With PBE0-D3(BJ)//ωB97X-D3(BJ), we obtain for Al(C2H5)2(NH2) + NH3 → Al(C2H5)(NH2)2 + C2H6 (gas-phase protonolysis) a ΔH_rxn at 298 K of -94.1 kJ mol⁻¹.
With HSE, we obtain for a Cr substitutional on Zr in monoclinic O2Zr (charge +1, spin 1/2, about C1 symmetry, nucleus: Zr with 7 O at 2.06 to 2.31 Å, 3.33 Å from the atom with the most spin) a spin-up minus spin-down electron count in the atom's Voronoi cell of 0.003 electrons, a N_s↑ − N_s↓ in the atom's PAW sphere of 0.002 electrons and an atomic d spin population ρ_d (PAW sphere) of 0.002 electrons.
Calculations on a Zn atom (bonded to 4 O; 3.88 Å from the defect) at interstitial H (charge -1; as H on metal; nearest metals Zn at 1.6 Å, Zn at 1.7 Å, Zn at 2.7 Å, Zn at 2.9 Å and Zn at 3.0 Å) in amorphous GaZnO_x (Ga/Zn = 1/5) with r²SCAN (remark: not checked against measurements; a learned potential made the glass; usually not the lowest form at this charge; includes a lasting rearrangement of the glass; without the cell's charged background, about 0.2 eV higher per unit of positive charge; with the core hole its sign may differ) yield an initial-state zinc 1s core-electron binding energy minus its mean value in the film without defects of 0.11 eV and an initial-state chemical shift of the Zn 1s XPS binding energy from the same atom's defect-free value of 0.03 eV.
Calculations on the Nb_4 cluster on α-cristobalite SiO2(101) (2.4 OSiMe3/nm², 2.4 OH/nm²) (before reaction with the surface) with r2SCAN+rVV10 (remark: this method missed its lab check; may include a change of the surface itself; an atom lies within the surface; the two forms lie at unlike depths, so it's no preference of shape; rests on an intact structure that is metastable against reacting with the surface) yield an energy of the heaped or upright form relative to the flat-lying form of -0.21 eV.
With RPBE//rev-vdW-DF2, we obtain for HCOO on EtCp-precovered Ru(10-15) (1.8 EtCp/nm²) (cell cross-section 1.69 nm^2) (remark: the same calculation in rev-vdW-DF2 missed its lab check on clean surfaces; the clean surface's cell may differ in width) a ΔΔE_ads vs. clean surface (positive = weaker binding) of 0.34 eV.
With DD-PBE0 on HSE06 geometries, we obtain for a Pd substitutional on Ga in cubic GaP (charge 0, spin 3/2, about Td symmetry, nucleus: P with 1 Pd at 2.36 Å and 3 Ga at 2.36 Å, 2.36 Å from the atom with the most spin, mean of 4 alike) (remark: the ground state is unsure; the isotropic part lacks core polarization) an isotropic ³¹P hyperfine coupling constant of 75.2 MHz and a dipolar ³¹P hyperfine coupling T (A∥ = A_iso + 2T) of 28.5 MHz.
With RPBE on r2SCAN geometries, we obtain for vacancy-assisted Sb migration in cubic CTi (No. 225) (substituting for Ti, as a complex with a vacant Ti site) (remark: not checked against measurements; a lower path may be missing; activation energies built on it missed their lab check) an activation energy for migration in three dimensions of 4.89 eV and a maximum saddle-point energy of the dopant-moving jumps, with the lowest dopant–vacancy pair as zero of 4.78 eV.
Calculations on Be on Ga's site next to Fe on Ga's site in wurtzite GaN (P63mc) (charge 0, spin 3, about C1 symmetry, nucleus: N with 3 Ga at 1.94 Å, 3.83 Å from the atom with the most spin) with HSE (remark: a state with opposed spins is lower; not HSE06's ground state) yield a smallest-magnitude principal value of the ¹⁴N hyperfine tensor of -1.01 MHz, an intermediate-magnitude principal value of the ¹⁴N hyperfine tensor of -1.17 MHz, an A(¹⁴N) principal value (largest in magnitude) of 17.3 MHz and a core-polarization contribution to the ¹⁴N isotropic hyperfine coupling constant of -6.25 MHz.
Calculations on O interstitial (O_i) near the interface, o-Hf0.5Zr0.5O2(100) on a-SiO2 (1.6 Å into the orthorhombic Hf0.5Zr0.5O2 from interface 2, bonded to 2 Hf + 1 O + 1 Zr at charge +2, bonded to 1 Hf + 2 Zr at charge -2) with HSE (remark: one site in one model; the defect moves or rebonds away from this site) yield a net spin magnetic moment in charge state -1 of 1 μB, a shortest bond length of the O atom, to Hf, charge state -1 of 1.986 Å, an IAO charge on the oxygen atom (q = -1) of -0.76 e and a maximum on-site spin moment from Hirshfeld partitioning, on O, charge state -1 of 0.81 μB.
Calculations on CH* + NH* formation from CHNH* on the (210) plane of HfSi with a terminating Si layer (unit cell edges b < c < a) with harmonic transition-state theory on optB88-vdW//rev-vdW-DF2 (remark: the same calculation in rev-vdW-DF2 missed its lab check on barriers) yield a lg(k_fwd/s⁻¹) at 200 °C of 3.5, a lg(k_fwd/s⁻¹) at 300 °C of 5.3, a lg(k_fwd/s⁻¹) at 400 °C of 6.5 and a log10 of the backward rate constant in site⁻¹ s⁻¹ at 300 °C and unit coverages of -4.9.
Calculations on Mo-site Bi in amorphous Mo2C (avg. over sites) with r²SCAN (remark: not checked against measurements; a learned potential made the glass; some hops differ from the host atom's; sites were chosen for an easy hop of the host's atom) yield a defect-pair binding energy with a neighbouring V_Mo (positive: attractive, negative: repulsive) of 1.00 eV.
Calculations on Al on Mg's site next to Sc on Mg's site in MgO (Fm-3m) (charge +1, spin 1/2, about C2v symmetry, nucleus: Sc with 6 O at 2.13 to 2.20 Å, part of the defect and with the most spin) with HSE (remark: not checked against measurements) yield an e²qQ/h of ⁴⁵Sc of 6.82 MHz and an electric field gradient asymmetry parameter of 0.63.